DFT results

Task: estimate the r²SCAN result for an O atom (bonded to 1 In, 1 Ga and 1 Zn; 3.53 Å from the defect) at interstitial H (charge -1; as H on metal; nearest metals Ga at 1.5 Å, Ga at 2.8 Å, Zn at 3.0 Å, Ga at 3.1 Å and Zn at 3.7 Å) in InGaZnO₄ (amorphous, low density, 5.24 g/cm³) (remark: such values missed their lab check; a learned potential made the glass; usually not the lowest form at this charge).
Answer: ¹⁷O NMR quadrupolar coupling parameter C_Q 5.31 MHz and asymmetry parameter of the nuclear quadrupole interaction 0.75